Calculated properties

PBEsol run on wurtzite-type Al₀.₇₅Sc₀.₂₅N doped with silicon on 2.08% of the cation sites and carbon on 2.08% of the anion sites, zero external stress, single Al₃₅Sc₁₂SiCN₄₇ SQS cell, concerted ferroelectric switching via layered hexagonal geometry (remark: the same calculation in r2SCAN+rVV10 missed its lab check; real films switch at far lower fields) finished: intrinsic coercive field from the path's steepest slope (forward) = 13.2 MV/cm, intrinsic coercive field from the path's steepest slope (backward) = 12.6 MV/cm
r²SCAN+rVV10 run on wurtzite Al₀.₇₅Sc₀.₂₅N with 2.08% of the anions replaced by P, zero external stress, single Al₃₆Sc₁₂PN₄₇ SQS cell, concerted ferroelectric switching via layered hexagonal geometry (remark: this method missed its lab check; real films switch at far lower fields) finished: intrinsic coercive field from the path's steepest slope (forward) = 19.2 MV/cm, intrinsic coercive field from the path's steepest slope (backward) = 18.6 MV/cm